DFT results

| Crystal | Space group | Method | Remark | Highest zone-centre vibration of the computed cell [cm⁻¹] |
|---|---|---|---|---|
| Cs₂RuF₂I₄ | I4/mmm, tetragonal | SevenNet-0 (machine-learned potential) | doubtful: it relaxed to a cell whose proportions differ from the given one's by over 8% | 508.2 |